Q: What does r2SCAN+rVV10 give for atomic N adsorbed on fluorinated bixbyite Y2O3(111), with 3.1 bridging F per nm² (coverage 0.52 per nm²) (remark: a bond of the surface opens)?
A: The closest bonding distance of adsorbate N to surface Y is 2.29 Å and the closest bonding distance of adsorbate N to surface O is 1.34 Å.